DFT results

## Zn6SSe2Te3 (space group Pm)
r²SCAN-L results
remark: doubtful: it includes the strain energy of another functional's geometry
formation energy: -0.66 eV/atom

## tetragonal ordered Mg$_{0.6}$Zn$_{0.4}$O (space group I4/mmm), pressure: 6 GPa
DFT (PBEsol) results
volume: 9.2 Å³/atom

## AlGaSb2O8 (space group P2), +0.5% biaxial strain in the (001) plane
r2SCAN meta-GGA results
longest distance from O to its first shell of neighbours: 2.072 Å
strain normal to the (001) plane: -0.344 %

## orthorhombic In$_{4}$S$_{4}$TeSe (space group Imm2)
r2SCAN meta-GGA results
lowest optical phonon at the zone centre (negative if imaginary): 35.68 cm⁻¹
mean electronic relative permittivity: 4.965
long-wavelength refractive index (mean over directions): 2.228

## InAlPAs (space group R3m), +1% biaxial strain in the (0001) plane
DFT (PBEsol) results
remark: without LO-TO splitting
highest zone-center phonon: 411 cm-1

## Na2PbI4 (space group Cmmm), +2.4% biaxial strain in the (001) plane, other dimensions held
DFT (PBEsol) results
static dielectric constant: 10.3

## orthorhombic AgCuAl$_{2}$ (space group Pmm2), lattice parameters set to AgCuZn$_{2}$ values
r²SCAN+rVV10 results
density of states within about 0.2 eV of the Fermi level: 0.178 states/eV per atom
mean Fermi velocity: 8.000 10⁵ m/s

## zinc-blende BeS (space group F-43m), +2% biaxial strain in the (110) plane
r2SCAN meta-GGA results
volume: 14.9 Å³/atom

## rhombohedral LaAgNiZn (space group R3m), lattice parameters set to LaRhNiZn values
r2SCAN meta-GGA results
resistivity from phonons at 300 K (in the basal plane): 19.10 μΩ cm
resistivity from phonons at 300 K (along c): 50.53 μΩ cm
electron-phonon coupling constant λ: 0.442
electrons' mean free path at 300 K: 5.853 nm

## SrCaBi2O6 (space group R3)
r²SCAN+D3(BJ)-ATM results
static dielectric constant: 21.0

## monoclinic lutetium orthoniobate (space group C2/m)
r2SCAN meta-GGA results
mean distance from Lu to its 6 nearest neighbours: 2.214 Å

## orthorhombic In$_{3}$GaAl$_{2}$P$_{6}$ (space group Pmm2)
DFT (PBEsol) results
bulk modulus: 76 GPa

## orthorhombic BaMg$_{2}$O$_{3}$ (space group Immm)
MS0 results
volume: 13.2 Å³/atom

## tetragonal Ni$_{2}$PdIn (space group P4/mmm)
DFT (PBEsol) results
magnetic moment: 0.16 μB/atom

## triclinic Cs$_{2}$Sb$_{2}$STe$_{2}$Se (space group P1)
r2SCAN meta-GGA results
volume: 43.4 Å³/atom

## cubic CsAsN$_{2}$ (space group Fd-3m)
DFT-LDA results
shear modulus (Hill average): 74.77 GPa
Young's modulus (Hill average): 188.1 GPa
elastic constant C11: 182.2 GPa
elastic constant C12: 103.0 GPa
elastic constant C44: 114.3 GPa